Crystal & Symmetry & System & Method & Remark & Result \\
\hline
NiIn$_3$ & P4$_2$/mnm & - & PBEsol & - & density of states within about 0.4 eV of the Fermi level 0.475 states/eV per atom \\
ZrPS & C2/m & selenium-on-sulfur substitution (SeS), site fraction 1/10 & rMS-RPBEl & - & density of states within about 0.4 eV of the Fermi level 0.176 states/eV per atom \\
fluorite-type PtSn$_2$ & - & copper-on-platinum substitution (CuPt), site fraction 1/8 & PBEsol & - & density of states within about 0.4 eV of the Fermi level 0.370 states/eV per atom \\
Pd$_3$Se$_4$ & R$\bar{3}$m & tellurium-on-selenium substitution (TeSe) (site 1 of 2), site fraction 1/16 & r2SCAN & - & density of states within about 0.4 eV of the Fermi level 0.382 states/eV per atom \\
rock-salt ZrC & Fm-3m & Br substituting for C, 1 in 16 & PBEsol & - & density of states within about 0.4 eV of the Fermi level 0.235 states/eV per atom \\
SnGe$_3$ & R3m & neutral interstitial tin ($\mathrm{Sn_{i}}$), 32 atoms/cell & r2SCAN+rVV10 & - & density of states within about 0.4 eV of the Fermi level 0.146 states/eV per atom \\
Mn$_3$CuAl$_4$ & P4/mmm & - & PBEsol & - & density of states within about 0.4 eV of the Fermi level 0.522 states/eV per atom; spin polarisation near the Fermi level -31.49 %; largest spin moment on one atom 2.282 μB \\
Hf$_2$TiRh$_2$NiAl$_3$ & Amm2 & neutral aluminum antisite on the rhodium site (AlRh), 27 atoms/cell & PBEsol & - & density of states within about 0.4 eV of the Fermi level 0.464 states/eV per atom \\
MgPd2Ga & P4/mmm & neutral Ga-on-Mg antisite, 32-atom cell & r2SCAN+rVV10 & - & density of states within about 0.4 eV of the Fermi level 0.383 states/eV per atom \\
TiMo3Se3Te5 & P1 & S substituting for Se (next to 1 Mo and 2 Ti), 1 in 6 & HSEsol & doubtful: the average over energy may be far from the value at the Fermi level itself, and can even change the other way & density of states within about 0.4 eV of the Fermi level 0.296 states/eV per atom \\
Ti2V6C4As3P & Cm & - & PBEsol & doubtful: the average over energy may be far from the value at the Fermi level itself, and can even change the other way & density of states within about 0.4 eV of the Fermi level 0.437 states/eV per atom \\
Pd$_6$NiCu & P4/mmm & aluminum-on-nickel substitution (AlNi), site fraction 1/4 & r2SCAN+rVV10 & - & density of states within about 0.4 eV of the Fermi level 1.034 states/eV per atom; spin polarisation near the Fermi level -28.33 %; net spin moment of the cell 6.927 μB; largest spin moment on one atom 1.054 μB \\
Cr$_5$B$_6$ & Cmmm & nickel-on-chromium substitution (NiCr) (site 2 of 3), site fraction 1/20 & PBEsol & - & density of states within about 0.4 eV of the Fermi level 0.643 states/eV per atom \\
Sr$_2$Pt$_4$Zn$_3$Al & P$\bar{4}$m2 & copper-on-platinum substitution (CuPt) (site 2 of 3), 25% Cu substitution & r2SCAN & - & density of states within about 0.4 eV of the Fermi level 0.390 states/eV per atom \\
Ca2FeIr4Ge3 & P-4m2 & - & r2SCAN & not the ground state & density of states within about 0.4 eV of the Fermi level 0.474 states/eV per atom; spin polarisation near the Fermi level -24.83 %; largest spin moment on one atom 3.249 μB \\
TiTaMoRu & F$\bar{4}$3m & tungsten-on-molybdenum substitution (WMo), site fraction 1/8 & PBEsol & - & density of states within about 0.4 eV of the Fermi level 0.653 states/eV per atom \\